[PBEsol] tetragonal PtHg2 [P4/mmm, no. 123], Co_Pt, 1 in 8 (remark: doubtful): electronic DOS in a window of about ±0.4 eV centered on the Fermi energy = 0.389 states/eV per atom
[rev-vdW-DF2] orthorhombic NbWMo2S8 [Pmm2, no. 25], Bi_S (next to 1 Mo and 2 Nb), 1 in 16: electronic DOS in a window of about ±0.4 eV centered on the Fermi energy = 0.250 states/eV per atom